Simulation summary

According to r2SCAN, AgNpO₄ (Pbcm) has a ρ_calc of 8.29 g/cc, a decomposition energy ΔE_d (compound minus competing phases) of 44 meV atom⁻¹ and an E_coh per atom of 5.10 eV/atom.
At the r²SCAN+rVV10 level, GaAlO₃ (Pnma) shows a magnetic moment of 0.00 μ_B/atom.
According to r2SCAN, zirconium(IV) oxide (C2/m) has a ρ_calc of 4.59 g/cc, a decomposition energy ΔE_d (compound minus competing phases) of 91 meV atom⁻¹ and an E_coh per atom of 7.44 eV/atom. When ZrO2 (phase not stated) is measured, the density is 6.1 g/cm³ (ceramic, hot isostatically pressed) and the cohesive energy is 7.6 eV per atom.
At the r2SCAN level, KZr2BO2 (P-3m1) shows a ρ_calc of 5.03 g/cc, a decomposition energy ΔE_d (compound minus competing phases) of 138 meV atom⁻¹, an E_coh per atom of 6.05 eV/atom and a density of states at the Fermi level of 0.16 per eV per atom.
According to r2SCAN, LiZr₂N₃ (C2/c) has a magnetic moment of 0.00 μ_B/atom.
According to r²SCAN, against HSE06's band edges, interstitial Li in SmAlO3 (Pnma) (remark: 4f levels left out) has a donor depth below E_c of 0.59 eV and an ionization energy of the deepest defect level, measured from the nearer band edge of 0.59 eV.
According to r²SCAN+U, GeMoO4 (P21212) has a compression modulus of 241 GPa.
At the r2SCAN level, Zr₂SnO₅ (P2₁) shows a compression modulus of 99 GPa.